Computed values

- KNa5Au2O2 (I4/mmm): GGA-PBEsol (remark: doubtful) one-third of the trace of the high-frequency dielectric tensor 5.919